crystal  space group  functional  result
yttrium tantalum platinum silicide (Y₂TaPt₄Si₃)  #115  DFT-r2SCAN  volume 18 Å³ per atom
yttrium tantalum oxide (YTa₃O₉)  #1  DFT-r2SCAN  occupation n_4d per Y atom 1.1; barycentre of the filled part of the Y 4d band referenced to the valence band edge Ev -2.80 eV; occupation n_5d per Ta atom 2.3; barycentre of the filled part of the Ta 5d band referenced to the valence band edge Ev -3.82 eV; occupation n_2p per O atom 4.9; barycentre of the filled part of the O 2p band referenced to the valence band edge Ev -2.36 eV
ruthenium zirconium germanide (Ru₂ZrGe)  #225  DFT-r2SCAN  CBM effective mass 0.74 mₑ
C₆H₆F₄N₄O₈  #14  DFT-HSE06  computed bandgap 5.9 eV
C₁₃H₁₃ClCuN₂O₃  #2  r²SCAN+rVV10  magnitude of CQ(Cl) 20.1 MHz; position of the highest-frequency peak in the chlorine NQR spectrum 10.6 MHz
Zn-Ga-Sn compound ZnGaSn₂  #123  DFT-r2SCAN  unscreened intraband plasma energy 10.60 eV; minimum unscreened plasma energy over polarizations 10.04 eV; ħω of the lowest plasmon 13.37 eV; quasi-static Q_LSPR (−ε1/ε2) at 633 nm 2.3; opaque-surface solar absorptance α_sol 11 %; daylight transmission at 10 nm thickness 10 %
C₁₆H₁₂F₁₆I₂N₂  #2  r²SCAN+rVV10  first-neighbor distance r(C–H) 1.09 Å; first-neighbor distance r(C–N) 1.15 Å; first-neighbor distance r(C–F) 1.34 Å; first-neighbor distance r(C–I) 2.17 Å
C₁₉H₁₂ClF₃O₃  #2  r²SCAN+rVV10  hull distance 324 meV per atom; cohesive energy Ec 5.19 eV atom⁻¹; mass per unit volume 1.61 g/cm^3
MoOCl₂  #8  r²SCAN+U+rVV10  first-neighbor distance r(Mo–O) 1.89 Å; first-neighbor distance r(Mo–Cl) 2.46 Å
copper nickel fluoride (CuNiF₄)  #65  r²SCAN+U  m*_DOS (electrons) 1.3 mₑ; 300 K effective density of conduction-band states NC 3.9e+19 per cm³; spin splitting between the conduction band edges 2.61 eV; hole effective mass 4.8 mₑ; hole density-of-states effective mass 7.4 mₑ; VB effective density of states at room temperature 5.1e+20 per cm³
ScPd6Sn  P4/mmm  DFT-r2SCAN  occupation n_3d per Sc atom 1.7; Sc 3d-band center vs. EF (occupied states) -2.66 eV; occupation n_4d per Pd atom 9.4; Pd 4d-band center vs. EF (occupied states) -2.79 eV; occupation n_5s per Sn atom 1.4; Sn 5s-band center vs. EF (occupied states) -7.64 eV
CaYGa2Al2  P-3m1  DFT-r2SCAN  magnitude of CQ(Al) 4.44 MHz; position of the highest-frequency peak in the aluminum NQR spectrum 1.33 MHz
Mg-In-Sn compound Mg₂InSn  #123  DFT-r2SCAN  interband part of Im ε(ω) at a photon energy of 0.5 eV 22; interband part of Im ε(ω) at a photon energy of 0.75 eV 16; interband part of Im ε(ω) at a photon energy of 1 eV 50; interband part of Im ε(ω) at a photon energy of 1.25 eV 20; interband part of Im ε(ω) at a photon energy of 1.5 eV 13; interband part of Im ε(ω) at a photon energy of 2 eV 23
Rb2Sn2(NH3)  P21/c  r²SCAN+rVV10  computed minimum vertical gap between the valence and conduction bands 1.50 eV; bandgap calculated with spin–orbit coupling (SOC) 1.45 eV
Hf-Ga-Al compound HfGa₃Al₂  #65  DFT-r2SCAN  principal component of the electric field gradient at the hafnium site 2.49 ×10²¹ V/m²; asymmetry parameter η of the Hf EFG tensor 0.22; magnitude of CQ(Hf) 203 MHz; position of the highest-frequency peak in the hafnium NQR spectrum 43.2 MHz; principal component of the electric field gradient at the aluminum site 1.06 ×10²¹ V/m²; asymmetry parameter η of the Al EFG tensor 0.67
Hf-Ru-Al compound Hf₄Ru₅Al  #123  DFT-r2SCAN  L* (CIELAB colour) 75; redness (a*) 1; b* coordinate in CIELAB colour space 1; chroma C* 2